Computed values

| formula | space group | case | method | remark | result |
|---|---|---|---|---|---|
| reaction of adsorbed Rh(CH₂CHCH₂)₃ with adsorbed O to give adsorbed Rh(CH₂CHCH₂)₂(CH₂CHCH) and adsorbed OH on Rh(111) pre-covered with 5.1 O atoms per nm² | - | cell cross-section 1.57 nm^2 | harmonic transition-state theory on r2SCAN+rVV10//rev-vdW-DF2 | the same calculation in rev-vdW-DF2 missed its lab check on clean surfaces' barriers; the slab's lower magnetic state isn't used; may be too fast, as any rise to the separated fragments isn't counted | lg(kf/s⁻¹) at 200 °C, site-normalised, unit coverages 6.1; lg(kf/s⁻¹) at 300 °C, site-normalised, unit coverages 7.3; lg(kf/s⁻¹) at 400 °C, site-normalised, unit coverages 8.1 |
| gas-phase dissociative ionization e⁻ + SiMe2(OMe)2 → SiMe2(OMe)⁺ + OCH3 + 2 e⁻ | - | - | ωB97M-V//ωB97X-D3(BJ) | not checked against measurements | Eth (thermochemical, 0 K) 11.05 eV |
| nitrided SiO₂ on (001) silicon | - | Si atom (bonded to 3 O at 1.61 to 1.63 Å and 1 Se at 2.22 Å; bonded to the added Se; 1.7 Å into the amorphous SiO2 from the interface) at an N dangling bond (backed by two Si) with Se in place of the N (charge 0; 2.1 Å into the amorphous SiO2 from the interface) in a stack | HSE06 hybrid DFT | one small model of the interface | q_IAO(Si) in the ground state 1.54 e |
| amorphous SiO2 with 4.1 OH per nm² | - | band of the umbrella of SiH3 bonded to O (one mode per cell) at the reacting site before the step O-H* + O-SiH3* → (O)2SiH2* + H2 (earlier: SiH3(NiPr2) binds at O-H and loses NiPr2 as HNiPr2), 1.5 nm² cell | r2SCAN+rVV10 | such values missed their lab check in r2SCAN+rVV10; one small patch, and a learned potential made the glass | ν̃_harm 967 cm-1 |
| amorphous indium gallium oxide with an atomic In:Ga ratio of 1:2 | - | O atom (bonded to 1 In and 2 Ga at 1.81 to 2.07 Å), melt-quench model no. 2, without defects | LAK on r2SCAN geometries | such values missed their lab check; a learned potential made the glass; the sign means little, as η is near 1 | oxygen-17 quadrupolar coupling C_Q -4.69 MHz |
| hydroxylated monoclinic HfO₂(-111) surface (2.3 terminal OH/nm², 2.3 bridging OH/nm²) | - | F atom (bonded to N; one of 3 alike) of intact adsorbed NF3, adsorbed at an areal density of 0.76/nm² | r2SCAN+rVV10 | at best metastable, as a reacted form is lower | bond length d(F-N) 1.36 Å; perpendicular height above the outermost heavy atom of the adsorbate-free substrate 1.4 Å |
| Si₀.₅Ge₀.₅(100)(2×1) with two H per dimer (one on each atom) | - | etch step (*GeH)(*Si)2SiH + HF(g) → (*GeH)(*Si)SiHF + *SiH (HF breaking the Si-Si back bond), scission of the 2.36 Å bond at the Si center initially coordinated by one H (1.49 Å), two Si (2.35, 2.36 Å) and one Ge (2.46 Å), 1.22 nm² cell | HSE06-D3(BJ)//r2SCAN+rVV10 with a ωB97M-V cluster correction | not checked against measurements; one random arrangement of the alloy | adsorption energy ΔE_ads of the unreacted species (more negative = more strongly bound) -0.20 eV; reaction energy from separated reactants to product -0.65 eV |
| InGaZnO4 | P2/m | Pt on Ga's site, Ga and Zn ordered in rows, charge 0, spin 1/2, about Cs symmetry, nucleus: In with 6 O at 2.14 to 2.23 Å, 3.64 Å from the atom with the most spin, mean of 2 alike | DD-PBE0 on HSE06 geometries | - | CQ(¹¹⁵In) 164 MHz; net unpaired spin inside the atomic Voronoi polyhedron 0.000 electrons |
| amorphous In₂O₃ | - | In atom (bonded to 5 O; 2.23 Å from the defect) at an O vacancy (charge 0; the missing O was bonded to 4 In; nearest metals In at 1.6 Å, In at 1.8 Å, In at 2.2 Å, In at 2.5 Å and In at 3.6 Å) | r2SCAN meta-GGA | not checked against measurements; a learned potential made the glass; with the core hole its sign may differ | In 1s binding energy shift without final-state effects, relative to the In average in the defect-free film -0.10 eV; initial-state In 1s core-level shift (CLS) from the same atom's binding energy in the pristine structure 0.10 eV |
| In-Ga-Zn oxide (amorphous, 3:1:2 metal atomic ratio) | - | O atom (bonded to 2 In and 1 Zn; 3.18 Å from the defect) at interstitial H (charge -1; as H on metal; nearest metals Zn at 1.7 Å, Zn at 1.7 Å, In at 3.0 Å, In at 3.2 Å and Ga at 3.3 Å) | r2SCAN meta-GGA | not checked against measurements; a learned potential made the glass; the structure isn't a minimum in HSE06; usually not the lowest form at this charge; includes a lasting rearrangement of the glass; without the cell's charged background, about 0.2 eV higher per unit of positive charge; with the core hole its sign may differ | O 1s binding energy shift without final-state effects, relative to the O average in the defect-free film -1.07 eV; initial-state O 1s core-level shift (CLS) from the same atom's binding energy in the pristine structure -0.36 eV |
| wurtzite gallium(III) nitride | - | B_Ga–Nᵢ center, charge +1, spin 1, about Cs symmetry, nucleus: Ga with 4 N at 1.96 to 2.03 Å, 3.37 Å from the atom with the most spin | r2SCAN on HSE06 geometries | the isotropic part lacks core polarization; in a test radical the isotropic part was over 25% off the all-electron value | isotropic hyperfine parameter a(⁶⁹Ga) -11.2 MHz; ⁶⁹Ga anisotropic hyperfine parameter b (A∥ = a + 2b) 0.98 MHz |
| H at an interstitial site in amorphous In-Zn oxide (In:Zn = 1:3 at. ratio) | - | model 7 (153 atoms/cell), Fermi level at EC, reservoir ½H₂ | r2SCAN meta-GGA | a learned potential made the glass; not checked against measurements; the trap may ionise in a larger cell | E_form at the most stable site (OH beside 2 trapped e⁻, q = -1) 0.82 eV |
| N₂ molecule at an interstitial site in amorphous InGaZnO with an In:Ga:Zn ratio of 1:1:4 | - | electron chemical potential at the CBM, N₂ gas reservoir | HSE06 (relaxed in HSE06) | a learned potential made the glass; not checked against measurements; without dispersion | site-to-site standard deviation of the formation energy E_f in the 0 charge state (sites beside voids) 0.36 eV |
| α-aluminium oxide | R-3c, no. 167 | Ce_Al defect | DD-RSH-CAM | - | minimum Ce–O interatomic distance in charge state +2 2.04 Å; magnitude of the Ce displacement from its lattice site for defect charge +2 0.44 Å; minimum Ce–O interatomic distance in charge state +1 2.05 Å; magnitude of the Ce displacement from its lattice site for defect charge +1 0.43 Å; minimum Ce–O interatomic distance in charge state 0 2.12 Å; magnitude of the Ce displacement from its lattice site for defect charge 0 0.52 Å |
| the reaction MoOCl4* + SiH3* → MoOCl3* + SiH3Cl* on Mo(321) | - | - | harmonic transition-state theory on r2SCAN+rVV10//rev-vdW-DF2 | the same calculation in rev-vdW-DF2 missed its lab check on barriers; only an estimate, as no saddle converged; further bonds break past the saddle | lg(kf/s⁻¹) at 200 °C, site-normalised, unit coverages 5.9; lg(kf/s⁻¹) at 300 °C, site-normalised, unit coverages 7.2; lg(kf/s⁻¹) at 400 °C, site-normalised, unit coverages 8.0; lg(k_rev/s⁻¹) at 300 °C, site-normalised, unit coverages 8.6 |
| isolated Se atom on unsupported monolayer WS₂ (1H phase) with one upper-surface S vacancy | - | - | RPBE-D3(0) on r2SCAN+rVV10 geometries | r2SCAN+rVV10 missed the one such barrier measured; bonds of the sheet break open; the guest pulls one of the sheet's atoms from its place; the atom probably desorbs more easily than it passes; partly strain, at r2SCAN+rVV10's lattice constant | barrier to pass through the sheet from where it lands (from above) 8.08 eV; barrier to pass through the sheet from where it lands (from below) 4.59 eV |
| B out-diffusion at the Cu(111) surface | - | B areal density 2.0 nm⁻², from the energetically preferred site 2.15–4.3 Å below the surface to that in the top 2.15 Å | RPBE on rescaled rev-vdW-DF2 geometries | not checked against measurements | overall energy barrier without zero-point correction 0.93 eV |
| AlMe3 on the 2×1-reconstructed Si(100) surface, Br-terminated with one Br on each dimer atom | - | coverage 0.85 per nm², reacted: split into AlC2H6Br (with Br from the surface, unbound) and CH3 (on Si), 1 Al-C bond opened | RPBE-D3//r2SCAN+rVV10 | not checked against measurements; counts from the monomer, though the vapour can be largely dimers; other products may be lower | adsorption energy with surface reaction, referenced to the gas-phase molecule (exothermic negative) -1.35 eV |
| bare GaN(11-20) | - | neutral O atom on N's site, periodic surface cell, 1.14 nm² | r2SCAN+rVV10 | this method missed its lab check; may include the trapping of the dopant's carrier | segregation energy from the fifth atomic layer to the top atomic layer (negative if favourable) -1.41 eV; third-atomic-layer segregation energy referenced to the fifth atomic layer (negative if exothermic) -0.35 eV; segregation energy from the fifth atomic layer to the fourth atomic layer (negative if favourable) -0.17 eV |
| gaseous BeCl2⁺ | - | doublet, cation of: beryllium dichloride | ωB97X-D3(BJ) | - | net atomic charge of beryllium in the Hirshfeld scheme 0.53 e; Hirshfeld q_min(Cl) 0.04 e; most positive Cl net atomic charge by Hirshfeld partitioning 0.43 e; Hirshfeld Nα − Nβ for the Be atom 0.00; min. Hirshfeld spin on one Cl atom 0.17; most positive spin population of an individual chlorine atom from Hirshfeld analysis 0.83 |
| the reaction Sc(MeCp)2* + H* → Sc(MeCp)* + MeCpH* on Al/Sc-terminated Al3Sc(111) | - | MeCpH: 1-methylcyclopentadiene | harmonic transition-state theory on optB88-vdW//rev-vdW-DF2 | the same calculation in rev-vdW-DF2 missed its lab check on barriers; the surface itself rearranges; only an estimate, as no saddle converged | lg(kf/s⁻¹) at 200 °C, site-normalised, unit coverages -4.1; lg(kf/s⁻¹) at 300 °C, site-normalised, unit coverages -1.3; lg(kf/s⁻¹) at 400 °C, site-normalised, unit coverages 0.7; lg(k_rev/s⁻¹) at 300 °C, site-normalised, unit coverages 6.0 |
| amorphous In-Ga-Zn oxide (In:Ga:Zn = 2:1:2) | - | In atom (bonded to 5 O at 2.07 to 2.23 Å), defect-free, quenched sample 2 | r2SCAN meta-GGA | such values missed their lab check, which had only other elements; a learned potential made the glass | quadrupole coupling constant C_Q of ¹¹⁵In 264 MHz; electric field gradient asymmetry parameter 0.49 |
| initially bare Al(110), after adsorbing 17.8 Br per nm² | - | removal of one surface atom as AlBr3(g), 0.90 nm² cell | rev-vdW-DF2//r2SCAN+rVV10 | not checked against measurements; a rebuilt layer, which a real surface needn't reach; an upper bound | E_removal (easiest site found, any ligands from the surface) -0.81 eV |
| 2H-aluminum nitride | - | Nᵢ defect, charge +1, spin 1, about Cs symmetry, nucleus: Al with 4 N at 1.86 to 1.90 Å, 4.43 Å from the atom with the most spin, mean of 2 alike | HSE06 hybrid DFT | the isotropic part lacks core polarization | smallest-magnitude principal value of the ²⁷Al hyperfine tensor 2.19 MHz; principal ²⁷Al hyperfine coupling of second-largest magnitude 2.27 MHz; largest-magnitude principal value of the ²⁷Al hyperfine tensor 3.70 MHz |